A substitutional S impurity at the Cl site in zirconium(III) chloride [P63/mcm] (sublattice concentration 1/18) was studied in r²SCAN+D3(BJ), where its substitution energy equals 0.33 eV.

Within MACE-MPA-0 (machine-learned potential), a substitutional Ti impurity at the Ta site in ordered Ta0.5Nb0.5P [Imm2] (sublattice concentration 1/9) is found to have a substitution energy of -0.54 eV.

A substitutional Bi impurity at the Se site in ordered SnS1.5Se0.5 [Ima2] (sublattice concentration 1/4) was studied in PBE (remark: doubtful), where its substitution energy equals 1.40 eV.

A substitutional vanadium impurity at the Sn site in SnSi2Ge3 [P3m1] (sublattice concentration 1/4) was studied in r2SCAN (remark: doubtful: it includes the strain energy of another functional's geometry), where its substitution energy equals 1.15 eV.

Within MACE-MPA-0 (machine-learned potential), a substitutional Ge impurity at the Al site in AlPdLi2 [F-43m] (sublattice concentration 1/8) is found to have a substitution energy of -0.19 eV.

A substitutional Fe impurity at the Ti site in ordered Zr0.5Ti0.5N [R-3m] (sublattice concentration 1/7) was studied in PBE, where its substitution energy equals 3.57 eV.

A substitutional Sb impurity at the Se site (site 1 of 3) in ordered In0.5Ga0.5Se0.75Te0.25 [P3m1] (sublattice concentration 1/12) was studied in PBE+D3(BJ), where its substitution energy equals 1.86 eV.

Cu substituting for Zn in MgZnO2 [R-3m] (under +1% of biaxial strain in the (0001) plane ({111} on the underlying cubic axes), 1 in 7) was studied in PBE, where its substitution energy equals 2.17 eV.

Within PBEsol, Au substituting for Ir in IrCo3Si4 [R3] (1 in 4) is found to have a substitution energy of 2.61 eV.

A substitutional Mg impurity at the Al site in ordered In0.5Al0.5P [P-4m2] (sublattice concentration 1/8) was studied in MACE-MPA-0 (machine-learned potential), where its substitution energy equals 0.26 eV.

Within PET-OMat-S (machine-learned potential), P substituting for Te (site 3 of 8) in ZrMo3Te8 [Pm] (1 in 16) (remark: doubtful: it includes the strain energy of another functional's geometry) is found to have a substitution energy of 0.28 eV.

Within PET-OMat-S (machine-learned potential), a substitutional Au impurity at the Pt site (site 2 of 2) in PdPtGeSi [Pm] (sublattice concentration 1/8) is found to have a substitution energy of 1.47 eV.

A substitutional In impurity at the Ge site (4-fold site) in γ-trigermanium tetranitride (sublattice concentration 1/12) was studied in PBE (remark: doubtful: it includes the strain energy of another functional's geometry), where its substitution energy equals 1.91 eV.

A substitutional Sr impurity at the Ca site in calcium boride [Pm-3m] (sublattice concentration 1/8) was studied in PBE, where its substitution energy equals -0.27 eV.

A substitutional Ge impurity at the Sb site (site 2 of 5) in ordered In0.2Al0.8Sb [Cm] (sublattice concentration 1/15) was studied in LDA (remark: doubtful: it includes the strain energy of another functional's geometry), where its substitution energy equals 0.76 eV.

Hg substituting for Ga (site 1 of 2) in In3Ga2AlP6 [P3m1] (1 in 6) was studied in PBE (remark: doubtful), where its substitution energy equals 1.70 eV.

Within r²SCAN+rVV10, In substituting for Pb (4-fold site) in PbHfO3 [Pbam] (1 in 8) (remark: doubtful: it includes the strain energy of another functional's geometry) is found to have a substitution energy of 0.89 eV.

A substitutional Bi impurity at the Ta site in VNbTaN3 [R3] (sublattice concentration 1/4) was studied in PBE, where its substitution energy equals 6.97 eV.

A substitutional Hg impurity at the Ga site in ordered CuIn0.5Ga0.5O2 [P-3m1] (sublattice concentration 1/4) was studied in PBEsol, where its substitution energy equals 4.24 eV.

A substitutional B impurity at the Si site (site 2 of 2) in SnSi2N4 [P21/m] (sublattice concentration 1/8) was studied in PET-OMat-S (machine-learned potential), where its substitution energy equals 2.77 eV.

A substitutional Sc impurity at the Sr site in NbTiSr2O6 [I4/m] (sublattice concentration 1/6) was studied in SCAN (remark: doubtful: it includes the strain energy of another functional's geometry), where its substitution energy equals 1.84 eV.

Within MACE-MPA-0 (machine-learned potential), a substitutional Pb impurity at the Zr site (site 2 of 2) in ordered Hf0.25Zr0.5Ti0.25N [P2/m] (sublattice concentration 1/8) is found to have a substitution energy of 6.67 eV.

Ta substituting for V in Ca3VCAs2 [P-6m2] (1 in 4) was studied in PW91 (remark: doubtful: it includes the strain energy of another functional's geometry), where its substitution energy equals -0.43 eV.

Within r2SCAN, a substitutional Au impurity at the Ge site (site 1 of 2) in SnGe2SeTe2 [Cm] (sublattice concentration 1/8) is found to have a substitution energy of 0.31 eV.